[RPBE//rev-vdW-DF2] CHCCHCHCC* → CHCCH* + CHCC* step on the Si-terminated IrSi(011) surface, indexed with b < a < c: activation barrier relative to the adsorbed reactant = 2.14 eV
[LAK on r2SCAN geometries] InGaZnO4 in the amorphous phase, Zn atom (bonded to 4 O; 3.00 Å from the defect) at an O vacancy holding one H (charge +1; as H on metal; the missing O was bonded to 3 In; nearest metals In at 2.0 Å, In at 2.1 Å, In at 2.3 Å, Zn at 3.1 Å and In at 3.1 Å) (remark: such values missed their lab check; a learned potential made the glass): ⁶⁷Zn quadrupole coupling C_Q (eQV_zz/h) = 27.9 MHz
[HSE06 ΔSCF on r2SCAN+rVV10 geometries] am-SiO2 with a surface OH concentration of 4.1 per nm², C atom (in C4H8O; bonded to 3 H and C) of reacted butanal (inserted into a surface Si-O bond), areal coverage of 0.69 per square nanometer (remark: not checked against measurements; one small patch, and a learned potential made the glass; the surface is metastable, as it has a lower form; other products may be lower): core-level C 1s binding-energy shift (relative to C bonded to 3 H and C in gaseous butanal) = -0.53 eV
[r2SCAN + Boltzmann transport with a constant mean free path] LaRu2Ge2 [I4/mmm], r2SCAN structure (remark: this method missed its lab check; so anisotropic that a polycrystal's value can lie far from the mean): ordinary Hall coefficient R0 at 295 K in a weak field parallel to a (negative for electron-like carriers) = 2.61 ×10⁻¹⁰ m³/C, RH (ordinary, B → 0, B ∥ c, T = 295 K, negative if electron-like) = 2.90 ×10⁻¹⁰ m³/C, direction-averaged ordinary low-field Hall coefficient RH at 295 K (negative for electrons) = 2.71 ×10⁻¹⁰ m³/C
[transition-state theory on r2SCAN+rVV10] amorphous Al2O3 with 7.2 OH per nm², reaction FC6H4NH2* → FC6H4NH2 at a full inhibitor layer of FC6H4NH2 (bound by FC6H4NH2 + OH* → C6H5NF* + H2O; 3.6 per nm²), 1.11 nm² cell (remark: this method missed its lab check on layers' densities and losses; no saddle was found; one patch of a glass that a learned potential made; the loss may only thin the layer; the slab has a lower form; with estimated vibrations): lg(r_net / s⁻¹) per site, competing pathways excluded, T = 150 °C = 2.4, lg(r_net / s⁻¹) per site, competing pathways excluded, T = 250 °C = 5.6, lg(r_net / s⁻¹) per site, competing pathways excluded, T = 350 °C = 7.7, lg(r_net / s⁻¹) per site, competing pathways excluded, T = 450 °C = 9.2
[r2SCAN+rVV10] freestanding (111)-oriented HfO2 thin film 5 cation layers thick, cut from the ferroelectric orthorhombic Pca2_1 phase, polar axis ∥ c, 1×2 cell (90 Å²), OH⁻ adsorption on the (+) face and H⁺ adsorption on the (−) face, 1 each per cell (remark: not checked against measurements; includes the effect of the field from its faces' net charge): surface excess energy per unit area relative to the parent crystal and gaseous H2O at 0 K, averaged over both sides = 1.488 J/m², ΔE vs. bulk m-phase (P21/c) and free H2O at 0 K = 462.0 meV per cation, ΔE_rxn per pair of charges added to the faces (clean-slab reference, H2O consumed, exothermic if negative) = -3.082 eV
[PBEsol ΔSCF on r2SCAN+rVV10 geometries] p(2×2) asymmetric-dimer reconstruction of clean Ge(100), F atom (bonded to Ge of the surface; F-surface Ge 1.77 Å) of reacted XeF2 (split into Xe (with no bond to the surface) and 2 × F (on Ge)), areal coverage of 0.78 per square nanometer (remark: not checked against measurements; other products may be lower): F 1s BE shift (reference: F attached to Xe in XeF2 vapor) = -2.97 eV
[LAK on r2SCAN geometries] amorphous Ga-Zn mixed oxide with a molar Ga-to-Zn ratio of 1:1, Ga atom (neighbours O at 1.83, 1.84, 1.86 and 1.91 Å; nearest metal Zn at 3.05 Å; 2.6 Å from the defect) at interstitial H (charge 0; as H on metal; nearest metals Zn at 1.8 Å, Ga at 2.6 Å, Ga at 2.7 Å, Ga at 2.8 Å and Ga at 2.9 Å) (remark: a learned potential made the glass; the isotropic part lacks core polarization; this form is never the stable one in HSE06): isotropic component of the ⁶⁹Ga hyperfine coupling tensor = -39.7 MHz, ⁶⁹Ga hyperfine tensor principal component with the smallest absolute value = -38.1 MHz, intermediate-magnitude principal value of the ⁶⁹Ga hyperfine tensor = -39.8 MHz, gallium-69 principal hyperfine parameter A of largest magnitude = -41.3 MHz
[r2SCAN] Ti at the Σ13 (31-40)[0001] symmetric tilt grain boundary in hcp Ru, substituting on the most compressed Ru site, one solute atom per 0.83 nm² (remark: this method missed its lab check): impurity segregation energy with respect to the substitutional position in bulk Ru (negative = attractive) = -0.33 eV
[r2SCAN-D4//ωB97X-D3(BJ)] Al(CH3)2Cl + SiF2 → Al(SiClF2)(CH3)2 (insertion, gas phase): ΔrH(298 K) = -82.7 kJ mol⁻¹
[B2GP-PLYP-D3(BJ)//ωB97X-D3(BJ)] gas-phase dissociation ZrH(NHMe)3 → Zr(NHMe)3 + H (remark: not checked against measurements): bond dissociation energy at 0 K = 3.13 eV
[HSE06 at r2SCAN's lattice] diamond cubic Si [Fd-3m], C interstitial adjacent to a Sn substitutional, charge +1, Cs symmetry, local vibrational mode: the 2nd highest of 2: ω_harm (64-site cell, 1 k-point) = 818 cm-1